{"formula": "InGaZnO4 in the amorphous phase", "case": "O atom (neighbours Ga at 2.05 Å (which has 6 O), Zn at 2.05 Å (5 O), Ga at 2.09 Å (4 O), In at 2.15 Å (5 O); 2.85 Å from the defect) at an O vacancy (charge 0; the missing O was bonded to 2 Ga and 1 Zn; nearest metals Ga at 1.6 Å, Zn at 1.6 Å, Ga at 1.7 Å, Zn at 3.1 Å and In at 3.3 Å)", "xc": "r2SCAN meta-GGA", "remark": "such values missed their lab check; a learned potential made the glass", "oxygen-17 quadrupolar coupling C_Q [MHz]": 2.74, "quadrupole asymmetry parameter η": 0.36}